Simulation summary

HSE06 hybrid DFT run on trigonal O9RuSr3Ti2 (P-3m1), Rb on the Sr site (Rb_{Sr}) (site 2 of 2), 1/6 substitution finished: density of states within about 0.4 eV of the Fermi level = 0.076 states/eV per atom, spin polarisation near the Fermi level = -99.90 %, net spin moment of the cell = 5 μB, largest spin moment on one atom = 1.737 μB
r2SCAN+rVV10 run on SrNiCuZn (R3m) finished: density of states within about 0.4 eV of the Fermi level = 0.477 states/eV per atom
GGA-PBEsol run on tetragonal MgO4Ti2 (I41/amd), Cu on the Mg site (Cu_{Mg}), 1/4 substitution finished: density of states within about 0.4 eV of the Fermi level = 0.536 states/eV per atom
r2SCAN+rVV10 run on triclinic Ni3Sb2Sn2 (P1) finished: density of states within about 0.4 eV of the Fermi level = 0.406 states/eV per atom